Cs₂Ag₂IBr₃ (No. 115), element: Ag, temperature: 600, vacancies: 0; PET-MAD corrected by r2SCAN+rVV10, by classical dynamics; logarithm of the silver tracer diffusion coefficient D* (or its upper limit) in the pristine crystal at 600 K -4.79 log₁₀ of cm²/s; log₁₀ σ_Ag (ionic, 600 K, perfect crystal, MD with DFT-corrected potential, value or upper limit) -0.29 S/cm; Arrhenius barrier E_act for Ag diffusion in the ideal crystal, by MD with a DFT-corrected force field 0.12 eV